Simulation summary

With optB88-vdW//rev-vdW-DF2, we obtain for the reaction TiCl4* + SiI3* → TiCl3* + SiClI3* on Si-terminated TiSi(210) (axes b < c < a) (remark: this method puts whole depositions too far uphill; an adsorbate has partly split) a ΔE_rxn (species adsorbed separately) of 0.51 eV.
With rev-vdW-DF2, we obtain for the H-elimination step cyclo[C(CHCH2)CHCHCHCHCH]* → cyclo[C(CHCH)CHCHCHCHCH]* + H* on an Mo(111) slab (remark: not checked against measurements) a ΔE_rxn (species adsorbed separately) of -0.03 eV.
Calculations on the reaction H* + H* → H2(g) (recombinative desorption) at two top atoms that surface each other across a trough (Si-H and Si-H) on hydrogen-covered silicon (110) surface (1.25 nm² cell) with rev-vdW-DF2//r2SCAN+rVV10 (remark: not checked against measurements) yield a net reaction energy to the desorbed, separated products of 2.23 eV, an E_rxn, adsorbed final state, no desorption of 2.20 eV and an E_des (product) of 0.03 eV.
Calculations on the reaction [C4H10O3P]H* + Hf(NEtMe)4 → [C4H10O3P]Hf(NEtMe)3* + HNEtMe (Hf(NEtMe)4 = tetrakis(ethylmethylamido)hafnium) at a full inhibitor layer of butylphosphonic acid (bound by BuPO3H2 → PC4H10O3* + ½ H2; 5.7 per nm²), less one molecule per cell, on bare Ru(0001) surface (1.57 nm² cell) with optB88-vdW//r2SCAN+rVV10 (remark: not checked against measurements; a chelated product may be lower; a product has no bond to the surface, and might desorb; the reference layer relaxed to a lower form) yield a ΔE, separated reactants → adsorbed products of -1.87 eV.
With optB88-vdW//r2SCAN+rVV10, we obtain for the reaction IMe → C5H8N2* (in which its C bonds to the surface's N; IMe = 1,3-dimethylimidazol-2-ylidene) on clean TiN(100) surface (1.16 nm² cell) (remark: not checked against measurements) a ΔE, separated reactants → adsorbed products of -1.23 eV.
Calculations on the reaction Pt(cod)* → Pt* + cod* on Si-terminated PtSi(011) (axes b < a < c) (cod: 1,5-cyclooctadiene) with rev-vdW-DF2 (remark: this method puts whole depositions too far uphill) yield a ΔE_rxn (species adsorbed separately) of 0.53 eV.
Calculations on the AlH3 + RhCl3 → AlH3Cl + RhCl2 reaction with all species adsorbed on Al/Rh-terminated RhAl(110) with r2SCAN+rVV10//rev-vdW-DF2 (remark: this method puts whole depositions too far uphill) yield a ΔE_rxn (species adsorbed separately) of -1.05 eV.
With HSE06-D3(BJ)//r2SCAN+rVV10, we obtain for the reaction O-H* + HfCp(NMe2)3 → O-Hf(C5H5)(NMe2)2* + HNMe2 (HfCp(NMe2)3 = (cyclopentadienyl)tris(dimethylamido)hafnium) at a full inhibitor layer of butyltrihydroxysilane (bound by Si(nBu)(OH)3 + H* → SiC4H11O2* + H2O; 2.8 per nm²) on amorphous SiO2 with 4.1 OH per nm² (1.45 nm² cell) (remark: not checked against measurements; one patch of a glass that a learned potential made; the separated products may be too high; the slab has a lower form) a ΔE_rxn (separated reactants → separated products) of -0.20 eV.
Calculations on the reaction SiPh(OMe)3 → SiPh(OMe)2* + OMe* (SiPh(OMe)3 = trimethoxy(phenyl)silane) on bare Cu(111) (1.48 nm² cell) with r2SCAN+rVV10 (remark: not checked against measurements) yield a ΔE, separated reactants → adsorbed products of -0.80 eV.
Calculations on the reaction star-C4* → CCC* + C* on Al/Sc-terminated Al3Sc(111) (star-C4: three bare carbon atoms around a fourth) with optB88-vdW//rev-vdW-DF2 (remark: not checked against measurements; an adsorbed atom has sunk below the surface) yield a ΔE_rxn (species adsorbed separately) of -0.59 eV.
Calculations on the reaction H2* + Cl* → HCl* + H* on Rh(111) precovered with 7.0 Cl per nm² (1.01 nm² cell) with RPBE//rev-vdW-DF2 (remark: not checked against measurements) yield a ΔE_rxn (species adsorbed separately) of -0.45 eV.
Calculations on the reaction CH3CH2CH2CH3* → CH3CH2CH2CH2* + H* on Si-terminated ZrSi2(021) (axes c < a < b) with rev-vdW-DF2 (remark: not checked against measurements) yield a ΔE_rxn (species adsorbed separately) of -0.77 eV.
With rev-vdW-DF2, we obtain for the surface reaction CH3N(C)CH2(ads) + O(ads) → CH3N(C)CH(ads) + OH(ads) on W(110) (remark: not checked against measurements) a ΔE_rxn (species adsorbed separately) of 0.83 eV.
With rev-vdW-DF2, we obtain for Al(CH3)2Cl2(ads) → Al(CH3)Cl2(ads) + CH3(ads) on mixed-terminated (Al/Ni) NiAl(110) (remark: this method puts whole depositions too far uphill) a ΔE_rxn (species adsorbed separately) of -0.30 eV.
With r2SCAN+rVV10//rev-vdW-DF2, we obtain for the surface reaction CH2N* → HCN* + H* on the Al-terminated γ-TiAl(110) surface (remark: not checked against measurements; the slab's lower magnetic state isn't used) a ΔE_rxn (species adsorbed separately) of -0.18 eV.
With r2SCAN+rVV10//rev-vdW-DF2, we obtain for the reaction AlHI* → AlI* + H* on Al-terminated Al3Ta(110) (remark: this method puts whole depositions too far uphill; the surface itself rearranges) a ΔE_rxn (species adsorbed separately) of 0.70 eV.